Task: estimate the SevenNet-l3i5 (machine-learned potential) result for the InGaAs2 (11-20) surface (P3m1) (6.3 Å film).
Answer: specific surface energy 0.43 J/m^2

Task: estimate the GGA-PBE result for the CdZnS2 (11-20) surface (P3m1) (4.0 Å film).
Answer: specific surface energy 0.24 J/m^2

Q: What does EAM (force field) give for the TaWMo (010) surface (Fmm2) (9.1 Å film)?
A: The specific surface energy is 2.25 J/m^2.

Q: What does PBE+D3 give for the (110) surface of MgO (Fm-3m) (9.0 Å film) (remark: doubtful: it includes the strain energy of another functional's geometry)?
A: The specific surface energy is 2.56 J/m^2.
When MgO (Fm-3m) is measured, the mean surface energy is 1.2 J/m² (approximate).

Q: What does GGA-PBE give for the (11-20) surface of SnGe2SeTe2 (P3m1) (6.3 Å film)?
A: The specific surface energy is 0.32 J/m^2.

Q: What does GGA-PBE give for the CoCuSi2 (010) surface (Pmc2_1) (11.5 Å film)?
A: The specific surface energy is 1.58 J/m^2.

Q: What does r²SCAN give for the RuPdGeSi (100) surface (P2_1) (9.6 Å film)?
A: The specific surface energy is 1.38 J/m^2.

Task: estimate the PET-OMat-S (machine-learned potential) result for the AgAlSeTe (010) surface (Cc) (8.8 Å film).
Answer: specific surface energy 0.26 J/m^2